Task: estimate the r²SCAN result for Sr2HfZrO6 in Amm2 (remark: doubtful: it includes the strain energy of another functional's geometry).
Answer: energy of formation -3.65 eV/atom

Q: What does GGA-PBE give for Ti$_3$SrBa$_2$O$_9$ in Cm, monoclinic (-0.5% equibiaxial strain in (001))?
A: The mean electron mass is 1.10 m_e.